DFT results

When Cu2In2Sn [P-3m1] is calculated with PET-MAD-S 1.6 (machine-learned potential), the C44 is 8.23 GPa, the Hill-averaged Poisson ratio is 0.405, the longitudinal sound speed in the polycrystalline material is 3.327 km s⁻¹, the speed of sound (shear waves, polycrystal) is 1.327 km s⁻¹ and the Debye temperature ΘD from the average sound velocity is 165.1 K.